{"compound": "ordered Hf₀.₅Ti₁.₅Al", "space_group": "P3̄m1", "system": "Nb_Hf, 1-in-6 replacement", "method": "MACE-MPA-0 (machine-learned potential)", "energy of substitution [eV]": 0.1}
{"compound": "InGaSb2", "space_group": "I-42d", "system": "Al substituting for In, 1 in 8", "method": "DFT-PBEsol", "calculated HOMO-LUMO gap [eV]": 0.018}
{"compound": "Cs₂TeI₄(101)", "space_group": "I4/mmm", "system": "film thickness 12.9 Å", "method": "r2SCAN+D3(BJ)-ATM", "E_vac − E_CBM [eV]": 3.3}
{"compound": "NaLiMnS2", "space_group": "P1", "system": "neutral Li-on-Na antisite, 30-atom cell", "method": "WC", "net spin magnetic moment per cell [Bohr magnetons]": 0.000, "max. atomic spin moment m_s [Bohr magnetons]": 4.184}
{"compound": "Ga₂ZnS₂TeSe", "space_group": "P1", "method": "TASK", "hole effective mass (harmonic mean over directions) [m₀]": 0.421}
{"compound": "Si₅C", "space_group": "P3̄m1", "system": "neutral V_C, 36-atom simulation cell, Si-rich chemical potentials", "method": "DFT (r2SCAN)", "E_form [eV]": 1.5}
{"compound": "MgZrNi2Bi2", "space_group": "I-42d", "method": "PET-OMat-S (machine-learned potential)", "elastic tensor component C44 [GPa]": 47.79, "ν_H": 0.259, "v_L (polycrystal) [km/s]": 4.218, "transverse wave speed c_T in a polycrystalline solid [km/s]": 2.404, "Debye temperature from elastic constants [K]": 291.0}
{"compound": "Zn₂MgO₃", "space_group": "Amm2", "system": "Cu_Zn (site 3 of 4), 1-in-8 replacement", "method": "vdW-DF", "net spin magnetic moment per cell [Bohr magnetons]": 1, "max. atomic spin moment m_s [Bohr magnetons]": 0.554}